{"compound": "4H-SiC", "system": "(Be_Si–Be_Si) defect complex, 4H polytype, charge -1, spin 1/2, on the hexagonal site of Si and the hexagonal site of Si, about C1 symmetry, nucleus: Si with 4 C at 1.84 to 1.93 Å, 1.87 Å from the atom with the most spin", "method": "HSE06 hybrid DFT", "remark": "the isotropic part lacks core polarization", "²⁹Si A-tensor principal component of least magnitude [MHz]": 23.8, "²⁹Si hyperfine parameter A2 (principal values ordered by magnitude) [MHz]": 25.8, "²⁹Si principal hyperfine coupling constant of largest magnitude [MHz]": 27.7}
{"compound": "β-Si₃N₄", "system": "Re_Si center, charge +2, spin 1/2, about Cs symmetry, nucleus: Si with 4 N at 1.71 to 1.79 Å, 3.17 Å from the atom with the most spin", "method": "HSE06 hybrid DFT", "remark": "the isotropic part lacks core polarization", "²⁹Si A-tensor principal component of least magnitude [MHz]": -12.3, "²⁹Si hyperfine parameter A2 (principal values ordered by magnitude) [MHz]": -12.7, "²⁹Si principal hyperfine coupling constant of largest magnitude [MHz]": -18.5}
{"compound": "α-quartz SiO₂", "system": "(Zr_Si–B_Si) defect complex, charge 0, spin 1/2, about C1 symmetry, nucleus: Si with 4 O at 1.60 to 1.64 Å, 3.01 Å from the atom with the most spin", "method": "HSE06 hybrid DFT", "remark": "the isotropic part lacks core polarization", "²⁹Si A-tensor principal component of least magnitude [MHz]": 11.5, "²⁹Si hyperfine parameter A2 (principal values ordered by magnitude) [MHz]": 12.8, "²⁹Si principal hyperfine coupling constant of largest magnitude [MHz]": 13.9}
{"compound": "diamond cubic Si", "space_group": "Fd-3m", "system": "Ga on Si's site next to S on Si's site, charge 0, spin 1/2, about C3v symmetry, nucleus: Si with 4 Si at 2.36 Å, 5.88 Å from the atom with the most spin, mean of 3 alike", "method": "HSE06 hybrid DFT", "remark": "probably depends on the cell's size; the isotropic part lacks core polarization", "²⁹Si A-tensor principal component of least magnitude [MHz]": -16.2, "²⁹Si hyperfine parameter A2 (principal values ordered by magnitude) [MHz]": -16.3, "²⁹Si principal hyperfine coupling constant of largest magnitude [MHz]": -17.0}